Computed values

When Ta₂Se (001) on GaSb (110) is calculated with r2SCAN+rVV10 with HSE06 band edges (remark: this method failed a lab check: a barrier's change between two metals on one substrate), the electron barrier is 0.156 eV and the hole barrier is 0.459 eV. We ran r2SCAN+rVV10 with HSE06 band edges on the KBrO₃ (112̄0)/SnO₂ (101) heterojunction and found that its valence offset (film less substrate) is -0.142 eV and its conduction offset (film less substrate) is 1.79 eV. When a ZrIr₃ (100)/cubic TaN (100) junction is calculated with r2SCAN+rVV10, the work of separation is 4.50 J/m², the shortest distance across is 2.38 Å and the contact potential is 2.04 eV. When Mo0.25W0.75Te2 on HfSe2 is calculated with HSE06 with r2SCAN's spin-orbit shift (remark: unreliable, as it has next to no gap), the calculated lower sheet's gap is 1.13 eV and the calculated upper sheet's gap is 1.22 eV. When a La₄Ti₃O₁₂ (0001)/Te₄O₉ (0001) junction is calculated with r2SCAN+rVV10, the work of separation is 0.931 J/m², the shortest distance across is 2.65 Å and the interface dipole is -0.919 eV. We ran r2SCAN+rVV10 with HSE06 band edges on IrGe (001) on Bi₂SiO₅ (100) (remark: this method failed a lab check: a barrier's change between two metals on one substrate) and found that its electron barrier is 1.40 eV and its hole barrier is 2.34 eV. We ran r2SCAN+rVV10 on a ThN (100)/ScB₁₂ (100) junction, coincidence cell 4 and found that its work of separation is 3.13 J/m², its shortest distance across is 1.57 Å and its contact potential is -2.29 eV. We ran r2SCAN+rVV10 with HSE06 band edges on I-42d CaGeN2(110) on R-3m Sb2Te3(0001) and found that its valence offset (film less substrate) is -0.501 eV and its conduction offset (film less substrate) is 3.30 eV. When the Pt (111)/LiCl (110) interface is calculated with r2SCAN+rVV10, the spacing is 2.55 Å. When the CaGe₂O₅ (101̄)/Y₂Si₂O₇ (110) heterojunction is calculated with r2SCAN+rVV10 with HSE06 band edges, the valence offset (film less substrate) is 1.35 eV and the conduction offset (film less substrate) is -0.598 eV. We ran r2SCAN+rVV10 on P63/mmc WSe2(0001) on R-3 CaSnF6(01-12) and found that its work of separation is 0.205 J/m², its shortest distance across is 2.97 Å and its interface dipole is 0.376 eV. We ran r2SCAN+rVV10 on a V (110)/Fe₃Al (110) junction and found that its work of separation is 5.68 J/m², its shortest distance across is 2.45 Å and its contact potential is 0.360 eV. When NbSe₂/ML GaTe is calculated with r2SCAN+rVV10 with HSE06 band edges (remark: this method failed a lab check: a barrier's change between two contacts, against spectra), the electron barrier is 1.65 eV and the hole barrier is 0.469 eV. When a Cu (100)/Ni (100) junction, coincidence cell 2 is calculated with r2SCAN+rVV10, the work of separation is 4.85 J/m², the shortest distance across is 2.49 Å and the contact potential is -0.407 eV. When the Au (001)/Sr-terminated SrHfO₃ (101) interface is calculated with r2SCAN+rVV10 with HSE06 band edges, the electron barrier is 3.14 eV. When a Ti₂AlN (0001)/Au (111) junction, coincidence cell 2 is calculated with r2SCAN+rVV10, the work of separation is 4.61 J/m², the shortest distance across is 2.73 Å and the contact potential is -0.345 eV. When a WSi₂ (110)/hexagonal GaN (112̄0) junction, coincidence cell 2 is calculated with r2SCAN+rVV10 (remark: this method failed a lab check: work of separation), the work of separation is 2.05 J/m². We ran r2SCAN+rVV10 on I-42d ZnGeAs2(110) on F-43m CdTe(110) and found that its work of separation is 0.496 J/m², its shortest distance across is 2.57 Å and its interface dipole is 0.206 eV. When P-3m1 TiS2(0001) on Pm-3m BaSnO3(100) is calculated with r2SCAN+rVV10, the work of separation is 0.533 J/m², the shortest distance across is 2.80 Å and the interface dipole is 0.0697 eV. When an Ag (100)/Ag₃PO₄ (110) junction is calculated with r2SCAN+rVV10 (remark: this method failed a lab check: work of separation), the work of separation is 1.46 J/m². When the rhombohedral Al₂O₃ (011̄2)/SnO₂ (100) heterojunction, coincidence cell 2 is calculated with r2SCAN+rVV10 with HSE06 band edges, the valence offset (film less substrate) is -0.715 eV and the conduction offset (film less substrate) is 4.63 eV. When a PtCoO₂ (0001)/RbLaS₂ (0001) junction is calculated with r2SCAN+rVV10, the shortest distance across is 2.75 Å and the interface dipole is 5.48 eV. When the (110) face of Ga₂GeMgO₆ [P2₁/c, #14] is calculated with r2SCAN, the surface energy is 0.9 J/m2. We ran r2SCAN+rVV10 on a NbSi₂ (0001)/InSe (0001) (P6̄m2) junction and found that its shortest distance across is 2.64 Å and its interface dipole is -0.525 eV. When Pnma Cd2GeAs4(001) on C2/c Bi2Ti4O11(100) is calculated with r2SCAN+rVV10, the work of separation is 0.305 J/m², the shortest distance across is 2.32 Å and the interface dipole is 0.736 eV. When a Li₃As (0001)/WSe₂ (0001) junction is calculated with r2SCAN+rVV10, the work of separation is 0.363 J/m², the shortest distance across is 2.62 Å and the interface dipole is -0.847 eV. We ran r2SCAN+rVV10 with HSE06 band edges on Pt₃Sn (111)/ML SnS (remark: the sheet didn't stay whole; this method failed a lab check: a barrier's change between two contacts, against spectra) and found that its electron barrier is 1.09 eV and its hole barrier is 1.04 eV. When the GaN–amorphous Al₀.₆Hf₀.₄O₁.₇ interface is calculated with dielectric-dependent PBE0 (remark: a learned potential made the glass), the calculated insulator gap is 6.81 eV. We ran r2SCAN+rVV10 on a K₃OI (100)/Si (110) junction, coincidence cell 2 and found that its work of separation is 1.73 J/m², its shortest distance across is 1.60 Å and its interface dipole is -3.06 eV. When a MgI₂ (011̄1)/Ba₂TiO₄ (001) junction is calculated with r2SCAN+rVV10, the work of separation is 0.821 J/m², the shortest distance across is 1.93 Å and the interface dipole is 2.49 eV. When Pn-3m SiC2N4(110) on F-43m YNiBi(110) is calculated with r2SCAN+rVV10, the work of separation is 0.158 J/m², the shortest distance across is 2.08 Å and the interface dipole is 1.10 eV. When a WSi₂ (101)/Mo₂C (101) junction is calculated with r2SCAN+rVV10, the work of separation is 3.93 J/m², the shortest distance across is 1.98 Å and the contact potential is 0.784 eV.